{"formula": "amorphous indium-zinc oxide (5:1 In:Zn)", "case": "O atom (bonded to 3 In; 2.91 Å from the defect) at an O vacancy holding one H (charge +1; as H on metal; the missing O was bonded to 4 In; nearest metals In at 2.2 Å, In at 2.3 Å, In at 2.5 Å, In at 2.7 Å and Zn at 2.9 Å)", "xc": "HSE06 on r2SCAN geometries", "remark": "such values missed their lab check; a learned potential made the glass", "¹⁷O QCC (C_Q) [MHz]": 6.47}
{"formula": "an isolated pair of neutral Ga and Zr atoms", "case": "lowest electronic state found, relative to the separate atoms", "xc": "scalar-relativistic CCSD(T)", "remark": "not checked against measurements", "pair potential V(r) at r = 0.9 Å [eV]": 217.5, "pair potential V(r) at r = 1 Å [eV]": 140.6, "pair potential V(r) at r = 1.1 Å [eV]": 92.02, "pair potential V(r) at r = 1.2 Å [eV]": 60.56, "pair potential V(r) at r = 1.3 Å [eV]": 40.01, "pair potential V(r) at r = 1.4 Å [eV]": 26.54}
{"formula": "N on O's site in amorphous In-Ga-Zn oxide (In:Ga:Zn = 5:1:3)", "case": "at an O site originally bonded to Zn at 2.06 Å, In at 2.09 Å, In at 2.12 Å, In at 2.46 Å, Fermi level at the conduction band minimum, against ½N2 and ½O2", "xc": "HISS", "remark": "a learned potential made the glass; not checked against measurements, and a related check on crystals missed; one site in one model", "E_f (q = +1) [eV]": 5.84, "E_f (q = -1) [eV]": 4.08}
{"formula": "zinc-blende Si₀.₅Ge₀.₅", "sg": "No. 216", "case": "platinum on the silicon site (PtSi), atomically ordered alloy, net magnetization 1 μB/cell (q = +1), 2 μB/cell (q = 0)", "xc": "HISS", "remark": "the same atoms are lower as another defect; the spin is unsure; from an extrapolated curve; such barriers missed their lab check, and real ones can be far lower", "classical barrier to electron trapping by the defect in charge state +1, from configuration-coordinate curves [eV]": 1.43, "hole capture barrier Eb (classical, CCD, initial charge state q = 0) [eV]": 0.15}
{"formula": "a-SiO₂ with a surface fluorine concentration of 4.1 at./nm²", "case": "etch step (*O)2SiF2 + HF(g) + HF(g) → (*O)SiF3 + *OH + HF(g) (HF breaking the Si-O back bond, with a second HF as the proton's relay), Si site with initial bond lengths Si-F 1.56, 1.58 Å and Si-O 1.60, 1.61 Å, breaking the 1.61 Å bond, 1.45 nm² cell", "xc": "HSE06-D3(BJ)//r2SCAN+rVV10", "remark": "one edge is a state of the slab's back; one patch of a glass that a learned potential made; one site of one small amorphous model; the surface is metastable, as it has a lower form", "calculated Eg of the thin slab before reaction, surface states included [eV]": 7.63, "energy of the highest occupied state of the initial slab, referenced to vacuum [eV]": -9.82, "slab conduction band minimum (CBM) including surface states, relative to vacuum, before reaction [eV]": -2.19, "calculated Eg of the thin slab at the TS, surface states included [eV]": 7.62, "calculated electronic gap of the thin product slab (surface states included, no gas-phase products present) [eV]": 7.63, "highest occupied energy level of the slab relative to vacuum after the reaction step and removal of any gaseous product [eV]": -9.71}
{"formula": "O-vacancy defect near the interface of an amorphous HfO₂ film on amorphous Al₂O₃", "case": "1.9 Å into the amorphous Al2O3 from interface 1, total charge +1, reaction: H in the O vacancy → the vacancy + H on a nearby anion", "xc": "HISS + transition-state theory with a kT/h prefactor", "remark": "one path at one site in one model; not checked against measurements", "log10 of the ZPE-corrected forward rate constant in s⁻¹ at 125 °C": -32.6, "log10 of the ZPE-corrected forward rate constant in s⁻¹ at 400 °C": -13.8, "log10 kr (s⁻¹, ZPE-corrected, T = 125 °C)": -0.2, "log10 kr (s⁻¹, ZPE-corrected, T = 400 °C)": 5.4}
{"formula": "In dangling bond (back-bonded to two As and one O) near the Al₂O₃/In-terminated InAs(001) interface", "case": "0.7 Å into the InAs from interface 2, the lower cation-terminated (001) face of InAs against Al2O3, total charge 0, reaction: In• + H2 → In-H + H", "xc": "HSE06", "remark": "one path at one site in one model; the released atom ends up bonded, not free; not checked against measurements", "saddle-point energy relative to the neutral dangling bond and H₂ at infinite separation [eV]": 2.19, "relative energy of the final state (zero: separated neutral dangling bond and H₂ gas molecule) [eV]": 2.10, "ΔE of reaction, isolated reactants to isolated products [eV]": 2.15}
{"formula": "Mo", "sg": "No. 229", "case": "unsupported (111) film with a thickness of 1.18 nm, made, decomposed using atomic-sphere projections, conduction along [10-1] at 300 K, film of 13 atomic planes", "xc": "r2SCAN", "layer-resolved ballistic conductance fraction (layer 1 from the top) [%]": 10.6, "layer-resolved ballistic conductance fraction (layer 2 from the top) [%]": 6.4, "layer-resolved ballistic conductance fraction (layer 3 from the top) [%]": 9.0, "layer-resolved ballistic conductance fraction (layer 4 from the top) [%]": 7.4, "layer-resolved ballistic conductance fraction (layer 5 from the top) [%]": 5.2, "layer-resolved ballistic conductance fraction (layer 6 from the top) [%]": 9.0}
{"formula": "COOH adsorbed on the (0001) face of ruthenium already covered with 1.9 cyclopentadienyl ligands per square nanometer", "case": "periodic surface cell of 1.59 square nanometres", "xc": "RPBE//rev-vdW-DF2", "remark": "the same calculation in rev-vdW-DF2 missed its lab check on clean surfaces", "formation energy taking H₂O(g), CH₄(g) and H₂(g) as reference states [eV]": 1.94}
{"formula": "N₂–TiSi₂(131) adsorption system (Strukturbericht C54 substrate, Si/Ti termination, Miller indices in the a < b < c setting)", "xc": "optB88-vdW//rev-vdW-DF2", "remark": "the same calculation in rev-vdW-DF2 missed its lab check on binding energies", "harmonic Gibbs free energy of adsorption at 10 Pa and 200 °C [eV]": 0.36, "harmonic Gibbs free energy of adsorption at 10 Pa and 300 °C [eV]": 0.60, "harmonic Gibbs free energy of adsorption at 10 Pa and 400 °C [eV]": 0.84}
{"formula": "the reaction C2H5* → C2H4* + H* on N-terminated ε-TaN(10-11)", "xc": "rev-vdW-DF2", "carbon-hydrogen distance in the activated complex (bond being broken) [Å]": 1.52, "magnitude of the TS imaginary frequency with the slab atoms held fixed [1/cm]": 626, "Bader charge on the adsorbate in the transition state (net) [e]": -0.48, "zero-point vibrational energy correction to the forward reaction barrier [eV]": -0.12}
{"formula": "Zr₃Cu₄Ge₂", "sg": "No. 189", "case": "relaxed using the r2SCAN functional", "xc": "PBEsol + Boltzmann transport with a constant mean free path", "remark": "the same calculation in r2SCAN missed its lab check", "295 K Hall concentration (unsigned, from the mean Hall coefficient) [×10²² cm⁻³]": 0.627, "Hall mobility at 295 K divided by the mean free path in nm [cm²/(V s)]": 2.91}
{"formula": "PtSi", "sg": "No. 62", "case": "(011) surface plane, outer planes as cut: Pt2/Si2/Si2/Pt2 at depths of 0.0/0.9/1.9/2.7 Å, axes: 5.7 × 3.6 × 6.0 Å", "xc": "rev-vdW-DF2", "remark": "not checked against measurements", "γ_surf [J/m²]": 1.9}
{"formula": "amorphous indium-zinc oxide (1:1 In:Zn)", "case": "In atom (bonded to 5 O; 2.98 Å from the defect) at interstitial H (charge -1; as a hydroxyl; nearest metals Zn at 2.0 Å, In at 2.4 Å, In at 2.7 Å, In at 2.7 Å and In at 3.0 Å)", "xc": "r2SCAN", "remark": "such values missed their lab check, which had only other elements; a learned potential made the glass; metals trap two of the electrons, and in HSE06 such forms are almost never as stable as charge +1", "¹¹⁵In nuclear quadrupole coupling constant (C_Q) [MHz]": 164, "asymmetry ηQ of the quadrupole coupling tensor": 0.36}
{"formula": "clean Cu(111)", "case": "reaction HfCp(NMe2)3 → Hf(C5H5)(NMe2)2* + NMe2* (HfCp(NMe2)3 = (cyclopentadienyl)tris(dimethylamido)hafnium) at a full inhibitor layer of 1,3-dimethylimidazol-2-ylidene (bound by IMe → C5H7N2* + ½ H2; 3.4 per nm²), less one molecule per cell,, 1.48 nm² periodic slab model", "xc": "optB88-vdW//r2SCAN+rVV10", "remark": "not checked against measurements; the inhibitors move aside, over an unknown barrier", "apparent barrier (transition state vs. separated reactants) [eV]": 1.85, "activation barrier from the adsorbed state [eV]": 2.97, "ΔE‡ shift of the TS level by the inhibitor (inhibited − uninhibited, best site on each) [eV]": 2.25, "energy change of reaction from isolated reactants to adsorbed products [eV]": 1.35}
{"formula": "isolated neutral Cl–Ca diatomic system", "case": "for the lowest state found, signed by the polarity of the calcium end", "xc": "scalar-relativistic r2SCAN", "permanent dipole moment (PDM) at R = 1.6 Å [D]": 1.53, "permanent dipole moment (PDM) at R = 1.8 Å [D]": 1.63, "permanent dipole moment (PDM) at R = 2 Å [D]": 2.08}